Formula	Symmetry	Case	Method	Remark	Formation enthalpy [eV]
Pb7 S1 Se2 Te4	No. 1	point defect v_Pb^{×} (site 1 of 7), 28-atom cell, from the pure elements	SCAN+rVV10	doubtful: it includes the strain energy of another functional's geometry	1.9
Al6 As3 Ga1 P4	No. 44	point defect Ga_P^{×} (site 2 of 2), 28-atom cell, from the pure elements	r2SCAN	-	3.8
As2 K3 Na2 Rb1	No. 156	point defect Na_K^{×} (next to 4 As, 3 K, 3 Na and 1 Rb), 32-atom cell, from the pure elements	r2SCAN	-	0.1
Pt1 Ta1 Te5	No. 63	point defect H_i^{×}, 42-atom cell, from the pure elements	HSE06+D3(BJ)	doubtful: it includes the strain energy of another functional's geometry	0.7
Mg2 N4 Si1 Ti1	No. 31	point defect v_Si^{×}, 32-atom cell, from the pure elements	MACE-MPA-0 (machine-learned potential)	-	9.8
Al6 As4 Ga1 P3	No. 2	point defect Ga_As^{×} (next to 4 Al and 2 Ga), 28-atom cell, from the pure elements	HSE06	doubtful: it includes the strain energy of another functional's geometry	0.6
ScPd14Au	P4/mmm	neutral Pd vacancy (site 3 of 5), 32-atom cell, from the pure elements	AM05	doubtful: it includes the strain energy of another functional's geometry	1.9
RuCu3Al4	P4/mmm	neutral Cu-on-Ru antisite, 32-atom cell, from the pure elements	HSE06	doubtful: it includes the strain energy of another functional's geometry	1.2